Computed values

## CHCH2CCCHCHC* + O* → CHCHCCCHCHC* + OH* on Ir(211)
optB88-vdW//rev-vdW-DF2 results
remark: not checked against measurements
ΔE of reaction with adsorbates at infinite separation: -0.12 eV

## a free-standing (101) film of 8 cation layers cut from polar orthorhombic (Pca21) HfO2, polar axis c, bare
r2SCAN+rVV10 results
remark: not checked against measurements; it may have no barrier to the lower form; only metastable
cation interlayer distance d_1,2, counted from the positive polar face: 1.357 angstrom
cation interlayer distance d_2,3, counted from the positive polar face: 2.028 angstrom
cation interlayer distance d_3,4, counted from the positive polar face: 1.761 angstrom
cation interlayer distance d_4,5, counted from the positive polar face: 1.835 angstrom
cation interlayer distance d_5,6, counted from the positive polar face: 1.860 angstrom
cation interlayer distance d_6,7, counted from the positive polar face: 1.941 angstrom